Simulation summary

crystal & space group & system & method & remark & result \\
\hline
Sr2In3Bi2 & C2/m & - & rVV10 & - & N(E) within ~0.2 eV of E$_F$ 0.490 states/eV per atom \\
Sc$_4$Zn$_3$Si & R$\bar{3}$m & (10$\bar{1}$0) face, 6.7-Å-thick slab & r2SCAN & - & N(E) within ~0.2 eV of E$_F$ 0.792 states/eV per atom \\
VGe2O6 & C2/c & (001) surface, 7.8 Å film & HSE06 & doubtful: the run may have ended in a false, metastable or unconverged electronic or spin state & N(E) within ~0.2 eV of E$_F$ 0.172 states/eV per atom; degree of spin polarisation around E$_F$ 100 % \\
Ca$_2$Pd$_2$Ga & C2/c & - & r2SCAN & - & N(E) within ~0.2 eV of E$_F$ 0.302 states/eV per atom \\
CaZn$_2$GaSi & I$\bar{4}$m2 & (100) face, 8.0-Å-thick slab & HSE06 & doubtful & N(E) within ~0.2 eV of E$_F$ 0.240 states/eV per atom \\
NiAgCu$_4$Al$_2$ & R3m & (11$\bar{2}$0) face, 4.1-Å-thick slab & r2SCAN & doubtful & N(E) within ~0.2 eV of E$_F$ 0.354 states/eV per atom \\
TiSiSb & - & (100)-oriented film, slab thickness of about 9 Å, surface indexed in the ordered cell & PBEsol & - & N(E) within ~0.2 eV of E$_F$ 0.730 states/eV per atom \\
ScRhAu$_2$ & I4/mmm & - & r2SCAN+SOC & - & N(E) within ~0.2 eV of E$_F$ 0.336 states/eV per atom; ⟨v$_F$⟩ 3.825 10⁵ m/s \\
Sc$_4$RhAu$_2$Ag & R$\bar{3}$m & (11$\bar{2}$0) face, 7.1-Å-thick slab & HSE06 & - & N(E) within ~0.2 eV of E$_F$ 0.529 states/eV per atom \\
SrRuAgP & P4/nmm & (100) face, 6.0-Å-thick slab & LDA & - & N(E) within ~0.2 eV of E$_F$ 0.617 states/eV per atom \\
LaPdGe$_2$ & Cmcm & (001) face, 6.6-Å-thick slab & r2SCAN & - & N(E) within ~0.2 eV of E$_F$ 0.772 states/eV per atom \\
Ir$_3$ZnGa$_2$ & P4/mmm & - & r2SCAN+SOC & - & N(E) within ~0.2 eV of E$_F$ 0.176 states/eV per atom \\
RuIr2Co2 & - & (0001) film, about 10 Å thick (on the ordered crystal's own axes), with Cu for the outermost Ir & PBEsol & - & N(E) within ~0.2 eV of E$_F$ 1.091 states/eV per atom; degree of spin polarisation around E$_F$ -37.12 %; max. atomic spin moment m$_s$ 1.172 Bohr magnetons \\
In$_6$GaSn$_2$ & C2/m & (100) face, 18.6-Å-thick slab & HSE06 & doubtful & N(E) within ~0.2 eV of E$_F$ 0.416 states/eV per atom \\
Sc$_5$GeTe$_4$ & I4/m & (110) face, 12.9-Å-thick slab & PBEsol & - & N(E) within ~0.2 eV of E$_F$ 0.639 states/eV per atom \\
Y$_5$NiAu$_4$ & P4/mmm & (110) face, 9.9-Å-thick slab & HISS & - & N(E) within ~0.2 eV of E$_F$ 0.677 states/eV per atom \\
Cr$_2$Al & P$\bar{3}$m1 & (10$\bar{1}$0) face, 3.5-Å-thick slab & HSE06 & - & N(E) within ~0.2 eV of E$_F$ 0.576 states/eV per atom \\
Y$_2$RhPd & Fm$\bar{3}$m & (110) face, 4.8-Å-thick slab & mBEEF & doubtful & N(E) within ~0.2 eV of E$_F$ 0.542 states/eV per atom \\
IrGe & Pnma & (100) surface, 5.6 Å film & HISS+SOC & doubtful & N(E) within ~0.2 eV of E$_F$ 0.478 states/eV per atom \\
MgLaPt$_4$Al$_2$ & R$\bar{3}$m & (11$\bar{2}$0) face, 10.7-Å-thick slab & PBEsol & - & N(E) within ~0.2 eV of E$_F$ 0.417 states/eV per atom \\
CaLa & - & (110)-oriented film, parent-cubic {100} orientation, thickness of about 10 Å, with replacement of the outermost calcium by lithium & optB88-vdW & - & N(E) within ~0.2 eV of E$_F$ 1.313 states/eV per atom \\
Ir$_4$Zn$_5$ & I4/mmm & - & HSEsol & - & N(E) within ~0.2 eV of E$_F$ 0.411 states/eV per atom \\
L21-TiNi$_2$Al & - & (110) face, 4.1-Å-thick slab & r2SCAN & - & N(E) within ~0.2 eV of E$_F$ 1.015 states/eV per atom \\
V2GaC & P63/mmc & (11-20) surface, 5.8 Å film & GAM & - & N(E) within ~0.2 eV of E$_F$ 0.616 states/eV per atom \\
ScFeC2 & P4/nmm & (100) surface, 5.0 Å film & HSE06 & - & N(E) within ~0.2 eV of E$_F$ 0.301 states/eV per atom; degree of spin polarisation around E$_F$ -3.92 %; max. atomic spin moment m$_s$ 3.076 Bohr magnetons \\
Cu$_3$Sn & P6$_3$/mmc & - & LDA & - & N(E) within ~0.2 eV of E$_F$ 0.258 states/eV per atom \\
BaAl2Sn2 & P4/nmm & (100) surface, 7.6 Å film & r2SCAN & doubtful & N(E) within ~0.2 eV of E$_F$ 0.339 states/eV per atom \\
Hf$_2$TiIrO$_8$ & Cmm2 & (010) face, 10.1-Å-thick slab & r2SCAN & - & N(E) within ~0.2 eV of E$_F$ 0.172 states/eV per atom; degree of spin polarisation around E$_F$ -97.07 %; max. atomic spin moment m$_s$ 0.685 Bohr magnetons \\
ThNiAl & P$\bar{6}$2m & - & HISS+SOC & - & N(E) within ~0.2 eV of E$_F$ 0.324 states/eV per atom \\
NbPtGe & Pnma & (001) face, 15.0-Å-thick slab & r2SCAN+SOC & - & N(E) within ~0.2 eV of E$_F$ 0.585 states/eV per atom \\
Fe$_3$As & P6$_3$/mmc & - & PBEsol & - & N(E) within ~0.2 eV of E$_F$ 0.982 states/eV per atom; degree of spin polarisation around E$_F$ -19.22 %; max. atomic spin moment m$_s$ 2.017 Bohr magnetons \\
In$_5$Sn & R32 & (10$\bar{1}$0) face, 4.9-Å-thick slab & PBEsol & doubtful & N(E) within ~0.2 eV of E$_F$ 0.423 states/eV per atom \\